{"formula": "reduced-density amorphous InGaZnO4 (ρ = 5.53 g cm⁻³)", "case": "Ga atom (bonded to 4 O; to 5 O without the defect; 2.07 Å from the defect) at an O vacancy holding one H (charge +1; as H on metal; the missing O was bonded to 3 Ga and 1 Zn; nearest metals Ga at 2.1 Å, Zn at 2.2 Å, Ga at 2.4 Å, Ga at 2.5 Å and Ga at 3.1 Å)", "xc": "HSE06 on r2SCAN geometries", "remark": "such values missed their lab check; a learned potential made the glass; the structure isn't a minimum in HSE06", "C_Q(⁷¹Ga) [MHz]": -11.8}